Q: What does r²SCAN give for the (331) surface of Mg<sub>8</sub>Pd<sub>9</sub>Sn<sub>8</sub> (space group F-43m, No. 216)?
A: The surface formation energy is 1.01 J m⁻².

Task: estimate the r2SCAN+rVV10 result for the (110) surface of TaRhGe (space group F-43m).
Answer: surface formation energy 2.78 J m⁻²

Task: estimate the r²SCAN result for the (11-1) surface of Ca<sub>2</sub>CrRe<sub>2</sub>O<sub>12</sub> (space group C2/c, No. 15) (non-spin-polarized).
Answer: surface formation energy 0.26 J m⁻²

Q: What does r2SCAN+rVV10 give for the (11-23) surface of Ba<sub>2</sub>PtIn<sub>2</sub>BiAs<sub>2</sub> (space group P3m1, No. 156)?
A: The surface formation energy is 0.69 J m⁻².

Task: estimate the r2SCAN+rVV10 result for the (100) surface of MgCN<sub>2</sub> (space group I-42d, No. 122).
Answer: surface formation energy 0.32 J m⁻²

Q: What does r²SCAN give for the (10-13) surface of ScNb<sub>4</sub>B<sub>6</sub>P<sub>2</sub> (space group P-6m2, No. 187)?
A: The surface formation energy is 2.52 J m⁻².

Q: What does r²SCAN give for the (0001) surface of Re<sub>3</sub>H (space group R-3c, No. 167)?
A: The surface formation energy is 1.77 J m⁻².

Task: estimate the r2SCAN+rVV10 result for the (01-12) surface of BeGe4Te5 (space group P3m1).
Answer: surface formation energy 0.45 J m⁻²

Q: What does r2SCAN+rVV10 give for the (100) surface of pyrite-type ZnSe2 (space group Pa-3)?
A: The surface formation energy is 0.42 J m⁻².

Task: estimate the PBEsol result for the (310) surface of Hf3TiN4 (space group Pm-3m).
Answer: surface formation energy 2.18 J m⁻²

Task: estimate the r²SCAN result for the (01-1) surface of Cu<sub>2</sub>InAlSe<sub>3</sub>S (space group P1, No. 1).
Answer: surface formation energy 0.45 J m⁻²

Task: estimate the r2SCAN+rVV10 result for the (41-2) surface of Ga<sub>7</sub>AlSb<sub>4</sub>As<sub>4</sub> (space group Pm, No. 6).
Answer: surface formation energy 0.75 J m⁻²

Q: What does r²SCAN give for the (010) surface of Cu<sub>3</sub>Mg<sub>4</sub>Hg<sub>4</sub>Ga<sub>3</sub>Te<sub>14</sub> (space group C222, No. 21)?
A: The surface formation energy is 0.16 J m⁻².

Q: What does r²SCAN give for the (110) surface of CuZn<sub>2</sub>GaTe<sub>4</sub> (space group I-4, No. 82) (remark: may be polar)?
A: The surface formation energy is 0.40 J m⁻².

Task: estimate the r²SCAN result for the (111) surface of K2HfO3 (space group Pmc21) (remark: perhaps lowered by a distortion).
Answer: surface formation energy 0.65 J m⁻²

Task: estimate the r²SCAN result for the (100) surface of Pd<sub>2</sub>AgCd (space group I4/mmm, No. 139).
Answer: surface formation energy 1.25 J m⁻²